Q: What does r²SCAN+rVV10 give for K3PrTb2Te6 [C2/m]?
A: The energy of formation is -1.67 eV/atom.

Q: What does r²SCAN+rVV10 give for CsCuAmSe3 [Cmcm]?
A: The net moment is 0.00 μB/atom.

Task: estimate the r²SCAN result for HfNiAu [I4mm].
Answer: interband ε2 (0.5 eV) 1.6, interband ε2 (0.75 eV) 6.9, interband ε2 (1 eV) 19, interband ε2 (1.25 eV) 13, interband ε2 (1.5 eV) 9.4 and interband ε2 (2 eV) 14

Q: What does r²SCAN give for CaAu6Al [P4/mmm]?
A: The resistivity times mean free path along worst axis is 17.2 ×10⁻¹⁶ Ω m².

Task: estimate the r²SCAN result for HfB12 [Fm-3m].
Answer: states at Fermi level with spin-orbit coupling 0.10 per eV per atom and cohesive energy with spin-orbit coupling 6.37 eV/atom

Task: estimate the r²SCAN+rVV10 result for KMgInCl6 [P-31c].
Answer: volume 27.4 Å³/atom

Task: estimate the r²SCAN result for Th5Sc3 [P4/mmm].
Answer: electrons per atom (filled shells, Th 6d) 3.1, band centre from the Fermi level (filled shells, Th 6d) -1.48 eV, electrons per atom (filled shells, Th 5f) 0.4, band centre from the Fermi level (filled shells, Th 5f) -0.75 eV, electrons per atom (filled shells, Sc 3d) 1.6 and band centre from the Fermi level (filled shells, Sc 3d) -0.95 eV

Q: What does r²SCAN+rVV10 give for Tl2Se5 [C2/m]?
A: The mean electron mass is 0.19 m_e.

Task: estimate the r²SCAN result for Ca2ZrPt3Ge4 [P-4m2].
Answer: energy of formation -0.84 eV/atom

Task: estimate the r²SCAN result for La2MnPd3P4 [P-4m2].
Answer: mean Bader charge (La) 1.64 e, mean Bader charge (Mn) 0.79 e, mean Bader charge (Pd) -0.39 e and mean Bader charge (P) -0.73 e

Task: estimate the r²SCAN+SOC result for C9H18N4O2 [P-1].
Answer: valence spin splitting 0.00 meV, valence spin splitting coefficient α 0.00 eV Å, conduction spin splitting 0.00 meV and conduction spin splitting coefficient α 0.00 eV Å

Task: estimate the r²SCAN result for Hf2Co3Cu4 [Fmmm].
Answer: field gradient Vzz (Hf) 3.59 ×10²¹ V/m², field gradient's asymmetry (Hf) 0.01, quadrupole coupling size (Hf) 293 MHz, highest NQR line (Hf) 62.7 MHz, field gradient Vzz (Cu) -3.19 ×10²¹ V/m² and field gradient's asymmetry (Cu) 0.80

Q: What does r²SCAN give for the 193Ir Mössbauer spectrum of Sc11Ir4Al9 [Cmmm]?
A: The isomer shift against Ir metal (Ir) is 1.73 mm/s.

Task: estimate the r²SCAN result for CaRu4B4 [P42/n].
Answer: states at the Fermi level 0.81 per eV per atom

Q: What does r²SCAN give for BaCaCuF6 [Imma]?
A: The elastic constant (C44) is 2.0 GPa, the elastic constant (C55) is 23.4 GPa and the elastic constant (C66) is 36.3 GPa.

Task: estimate the r²SCAN result for LiEuPS4 [I4_1/acd].
Answer: mean Bader charge (Li) 0.88 e, mean Bader charge (Eu) 1.56 e, mean Bader charge (P) 1.51 e and mean Bader charge (S) -0.99 e

Q: What does r²SCAN give for TiVPd [P4/nmm] (remark: With all its spins parallel, the crystal lies 14 meV per spin above this order in r2SCAN, which is far less than in the model. So its spins don't follow the model, and none of these values can be relied on)?
A: The mean spins with what they induce (V) is 0.76 μB.

Task: estimate the r²SCAN result for HfZr2Ni2Pd2As4 [Pm].
Answer: resistivity times mean free path along worst axis 222 ×10⁻¹⁶ Ω m²

Task: estimate the r²SCAN result for TiSnAs [P4/nmm].
Answer: unscreened plasma energy of free electrons 5.38 eV, least unscreened plasma energy over polarisations 3.76 eV, lowest plasmon 16.99 eV, sunlight absorbed by an opaque piece 42 %, daylight through a 10 nm film 25 % and width of hyperbolic range 0.00 eV

Q: What does r²SCAN give for Ce2NbReN6 [P2_1/c]?
A: The quadrupole coupling size (Re) is 373 MHz and the highest NQR line (Re) is 112 MHz.

Task: estimate the r²SCAN result for Sc6CP2S3 [C2/m].
Answer: states at the Fermi level per eV per atom of its element (Sc 3d) 0.51, states at the Fermi level per eV per atom of its element (C 2p) 0.050, states at the Fermi level per eV per atom of its element (P 3p) 0.070 and states at the Fermi level per eV per atom of its element (S 3p) 0.056

Task: estimate the r²SCAN result for Mo2CuGa5 [P-4m2].
Answer: permittivity at 633 nm (ε1) 21 and permittivity at 633 nm (ε2) 17

Q: What does r²SCAN give for Sc2SbN [P4/nmm]?
A: The interband ε2 (3 eV) is 12 and the interband ε2 (5 eV) is 8.4.

Task: estimate the r²SCAN result for TaRh6Sn [P4/mmm].
Answer: resistivity times mean free path along worst axis 15.3 ×10⁻¹⁶ Ω m²

Q: What does r²SCAN+U give for MnNb2O6 [C2/m]?
A: The gap slope with pressure is -58.7 meV/GPa, the calculated gap slope with log volume is 6.61 eV, the calculated least direct gap slope with log volume is 6.87 eV, the log moment slope with log volume is 0.06 and the hydrostatic bulk modulus is 113 GPa.

Q: What does r²SCAN+rVV10 give for C4H6N4O [P2_1/c]?
A: The elastic constant (C44) is 9.2 GPa, the elastic constant (C55) is 11.2 GPa, the elastic constant (C66) is 13.3 GPa, the elastic constant (C15) is 3.6 GPa, the elastic constant (C25) is -1.3 GPa and the elastic constant (C35) is 11.6 GPa.

Task: estimate the r²SCAN+rVV10 shifted to the HSE06 gap result for C8H15FN6O4S [P-1].
Answer: refractive index at 589 nm (at 42° from b) 1.48, refractive index at 589 nm (at 33° from c) 1.75 and refractive index at 589 nm (at 34° from a) 1.85

Task: estimate the r²SCAN result for VFe2Ir5 [Fmm2].
Answer: log moment slope with log volume 1.07 and hydrostatic bulk modulus 286 GPa

Task: estimate the r²SCAN result for ScHfRh [P4/nmm].
Answer: site moments (Sc) 0.34 μB and site moments (Rh) 0.13 μB

Task: estimate the r²SCAN result for Sc6PdAl3 [P2_1/m].
Answer: states at the Fermi level 0.84 per eV per atom

Task: estimate the r²SCAN shifted to the HSE06 gap result for BiPO4 [P21/m].
Answer: refractive index at long wavelengths 1.92, electronic permittivity 3.69, refractive index at 589 nm 1.96, birefringence at long wavelengths 0.080, birefringence at 589 nm 0.084 and Abbe number 36

Q: What does r²SCAN+U give for Ba2FeTiO6 [Fm-3m]?
A: The other spins edge below the valence band top is 0.11 eV and the other spins edge above the conduction band bottom is 0.96 eV.